Calculated properties

compound	symmetry	theory	result
Pt4SnGe3Te4	#146	r2SCAN+rVV10	calculated density 10.62 g/cm^3; ΔE vs. competing phases 37 meV/atom; cohesive energy per atom 4.67 eV per atom
BaGdO3	#167	DFT (r2SCAN)	calculated density 6.80 g/cm^3; ΔE vs. competing phases 122 meV/atom; cohesive energy per atom 5.86 eV per atom; DOS(EF) 0.28 per eV per atom
K5Fe8Te10	#87	DFT (r2SCAN)	calculated density 4.87 g/cm^3; ΔE vs. competing phases 3 meV/atom; cohesive energy per atom 3.34 eV per atom
CuBe18BSe16S4	#111	hybrid DFT (HSE06)	calculated density 4.11 g/cm^3; ΔE vs. competing phases 15 meV/atom
FePd2	#139	DFT (r2SCAN)	calculated density 10.50 g/cm^3; ΔE vs. competing phases -8 meV/atom; cohesive energy per atom 4.44 eV per atom; DOS(EF) 0.58 per eV per atom
Ba3Bi2O	#55	r2SCAN+rVV10	calculated density 6.67 g/cm^3; ΔE vs. competing phases 25 meV/atom; cohesive energy per atom 4.11 eV per atom
Ce3Be3Cr2O12	Ia-3d	r2SCAN+U	calculated density 5.85 g/cm^3; ΔE vs. competing phases 89 meV/atom
Sr2AuSb	Fm-3m	r2SCAN+rVV10	calculated density 6.82 g/cm^3; ΔE vs. competing phases 16 meV/atom; cohesive energy per atom 3.68 eV per atom